Calculated properties

HSE06 run on HfSiO4 on (001) silicon, O atom (bonded to 2 Si at 1.63 to 1.64 Å with an angle of 145°; 4.1 Å from the defect's centre; 0.1 Å into the Si from the interface) at a Si dangling bond (backed by three Si) (charge +1; 1.0 Å into the Si from the interface) in a stack (remark: one small model of the interface) finished: IAO partial charge on O in the ground state = -0.89 e
HSE06 run on nitrided SiO2 film on the Si(001) substrate, O atom (bonded to 2 Si at 1.63 Å with an angle of 162°; 0.9 Å into the Si from the interface) in a stack (remark: one small model of the interface) finished: IAO partial charge on O in the ground state = -0.91 e
HSE06 run on SiO2/4H-SiC (polar faces), O atom (bonded to 2 Si at 1.58 to 1.84 Å with an angle of 115°; 1.8 Å from the defect's centre; 3.0 Å into the amorphous SiO2 from the interface at the Si face (0001) of 4H-SiC) at a Si dangling bond (backed by three O) (charge -1; 4.7 Å into the amorphous SiO2 from the interface at the Si face (0001) of 4H-SiC) in a stack (remark: one small model of the interface) finished: IAO partial charge on O in the ground state = -0.92 e
HSE06 run on amorphous ZrO2 film on amorphous Al2O3, O atom (bonded to 3 Al at 1.78 to 1.84 Å; 3.4 Å from the defect's centre; 4.6 Å into the amorphous Al2O3 from the interface) at an O vacancy (charge +2; 5.2 Å into the amorphous Al2O3 from the interface) in a stack (remark: one small model of the interface; includes a wider rearrangement of the stack) finished: IAO partial charge on O in the ground state = -0.89 e